Calculated properties

| formula | symmetry | system | functional | total magnetic moment per atom [μB per atom] | observed |
|---|---|---|---|---|---|
| α-oxygen | - | ε_biax = -4.5% in the (100) plane | HSE06+D3(BJ) | 1.00 | - |
| Cu2MnSn | Fm-3m | noncollinear tetrahedral spin configuration | DFT-LDA | 0.00 | Cu2MnSn (Heusler, Fm-3m): saturation moment per atom = 1.03 μB (0 K) |